diamond cubic elemental silicon, Al_Si-B_Si, charge -1, C3v symmetry, local vibrational mode: the only one, 2-fold degenerate by HSE06 at r²SCAN's lattice → harmonic wavenumber for a supercell of 64 lattice sites with single-k-point sampling 643 1/cm
disilicon dinitride oxide in #36, P_Si-H_i, charge 0, C1 symmetry, local vibrational mode: the 2nd highest of 4, a bend or wag of H across its bond to P by HSE06 at r²SCAN's lattice → vibrational frequency in the harmonic approximation 1416 1/cm
alpha-gallium mononitride, Sn_Ga-H_i, charge 0, Cs symmetry, local vibrational mode: the highest of 3, mainly a stretch of Sn-H by PBEsol at r²SCAN's lattice → harmonic wavenumber for a supercell of 72 lattice sites with single-k-point sampling 1642 1/cm
β-Si3N4(0001) with 6.0 NH2 and 6.0 NH per nm², band of the umbrella of CH3 bonded to N (mixed with the antisymmetric deformation of CH3 bonded to Si; 2 modes per cell) at the reacting site after the step N-H* + SiMe2(NMe2)2 → N-SiMe2(NMe2)* + HNMe2, 1.5 nm² cell by r²SCAN+rVV10 (remark: such values missed their lab check in r2SCAN+rVV10; the product may have lower forms) → mean harmonic wavenumber weighted by IR intensity 1448 1/cm, harmonic wavenumber after deuteration (H → D) 1101 1/cm
α-cristobalite SiO2(101) with 4.9 single silanols per nm², band of the Hf-H stretch of HfH bonded to five C, N and O (one mode per cell) at the reacting site after the step O-Hf(C5H5)(NMe2)2* → O-HfH(C5H5)(NMe2)* + MeN=CH2 (earlier: HfCp(NMe2)3 binds at O-H and loses NMe2 as HNMe2), 1.6 nm² cell by r²SCAN+rVV10 (remark: such values missed their lab check in r2SCAN+rVV10; the product may have lower forms) → vibrational frequency in the harmonic approximation 1558 1/cm, band position with Morse anharmonic correction 1512 1/cm, harmonic wavenumber after deuteration (H → D) 1113 1/cm
gaseous ZnHI⁻, doublet, anion of: hydridoiodozinc by ωB97X-D3(BJ) → harmonic vibrational frequency of mode 1 of 3 (ascending order) 163 1/cm, harmonic vibrational frequency of mode 2 of 3 (ascending order) 427 1/cm, harmonic vibrational frequency of mode 3 of 3 (ascending order) 1522 1/cm
(NH2 + H)/AlN(10-10) at full coverage (one NH2 atop each surface Al, one H atop each surface N), band of the bend of NH bonded to three Al (the 3rd highest in wavenumber of 4 such; one mode per cell) at the reacting site after the step N-H* + SiMe3(NMe2) → N-SiMe3* + HNMe2, 0.9 nm² cell by rev-vdW-DF2 (remark: the product may have lower forms) → vibrational frequency in the harmonic approximation 920 1/cm
4H-carborundum in #186, C_Si-Sc_Si, 4H polytype, charge 0, Cs symmetry, local vibrational mode: the 3rd highest of 4, mostly of atoms other than the defect's C, in a phonon gap by r²SCAN (remark: its lab check passed, but had no case like this) → vibrational frequency in the harmonic approximation 677 1/cm